Calculated properties

HfSSe in P21/m, sheet, 2 layers / MS2 / electron affinity χ: 5.10 eV
Sn2GeSi2 in C2/m, (110) surface, 8.2 Å film, hydrogen-capped / PBEsol / electron affinity χ: 3.42 eV
K₂AgAuTe₂ in P6̄m2, (112̄0) face, 4.7 Å thick film / HSE06 / electron affinity χ: 2.01 eV
RuSbAs in P2₁/c, (0 1 0) face, 6.4 Å thick film / r2SCAN / electron affinity χ: 4.73 eV
ScBi₃O₆ in P2₁/c, (0 1 0) face, 6.2 Å thick film / HSE12s / electron affinity χ: 2.89 eV
Cd3Zn2Se2Te3 in Imm2, (100) surface, 8.7 Å film / r2SCAN / electron affinity χ: 3.76 eV
Na₂AgCl₃ in I4/mmm, (1 0 0) face, 7.8 Å thick film / TASK / electron affinity χ: 1.12 eV
BiTeCl in P6₃mc, two-dimensional (2D) nanosheet, layer count 2 / LDA (remark: doubtful) / electron affinity χ: 4.26 eV
CdCl2-type CoCl₂, two-dimensional (2D) nanosheet, layer count 2 / HSE06 / electron affinity χ: 4.02 eV
AsS₂ in C2, two-dimensional (2D) nanosheet, layer count 3 / mTASK / electron affinity χ: 2.76 eV
CdI₂ in R3̄m, two-dimensional (2D) nanosheet, layer count 2 / r2SCAN+D3(BJ) / electron affinity χ: 3.81 eV
Cu₂O₃ in Fdd2, (0 1 0) face, 5.9 Å thick film / LDA+U / electron affinity χ: 6.98 eV
AsSeCl in P2₁/m, two-dimensional (2D) nanosheet, 1 monolayer / MS2 / electron affinity χ: 4.75 eV
ordered Zr₀.₅Ti₀.₅O₂ in P2₁, (0 0 1) face, 10.2 Å thick film / HSE06 / electron affinity χ: 1.24 eV
In₃AlN₂As₂ in Cm, (0 1 0) face, 3.6 Å thick film / r2SCAN / electron affinity χ: 3.68 eV
CsScS₂ in P6₃/mmc, (112̄0) face, 9.6 Å thick film / r2SCAN / electron affinity χ: 2.05 eV